Simulation summary

Compound  Case  Theory  Remark  Harmonic wavenumber [cm-1]
hydroxylated (101) face of α-cristobalite SiO$_{2}$ with 4.9 OH nm⁻² present as single silanols  band of the antisymmetric Si-O stretch of O bonded to two Si (one mode per cell) at the reacting site after the step O-SiMe3* + SiH2Cl2 → O-SiH2Cl* + SiMe3Cl (earlier: SiMe3(NMe2) binds at O-H and loses NMe2 as HNMe2), supercell cross-section 1.6 nm²  DFT-PBEsol  such values missed their lab check in r2SCAN+rVV10; the product may have lower forms  1145